First-principles data

Q: What does r2SCAN molecular dynamics give for one impact of a neutral 25 eV Ar atom on single WS2 sheet (incident along the normal, on a line that passes 0.49 Å from S at the top and 1.42 Å from W 1.6 Å below the top, slab at 0 K, depths below the host's highest atom, negative above it) (remark: one trajectory, not a mean)?
A: The kinetic energy of the projectile at t = 51.5 fs is 0.98 eV, the kinetic energy of the projectile at t = 70.4 fs is 3.28 eV, the kinetic energy of the projectile at t = 85.4 fs is 4.54 eV, the kinetic energy of the projectile at t = 99 fs is 4.94 eV and the kinetic energy of the projectile at t = 112.3 fs is 5.02 eV.

Q: What does DFT-r2SCAN give for an O atom (bonded to 3 Ga; 3.38 Å from the defect) at interstitial H (charge +1; as a hydroxyl; nearest metals Ga at 2.3 Å, Ga at 2.6 Å, In at 2.7 Å, Zn at 3.0 Å and Ga at 3.2 Å) in amorphous In-Ga-Zn oxide (In:Ga:Zn = 1:4:1) (remark: such values missed their lab check; a learned potential made the glass)?
A: The ¹⁷O NMR quadrupolar coupling parameter C_Q is 6.00 MHz and the η (EFG) is 0.41.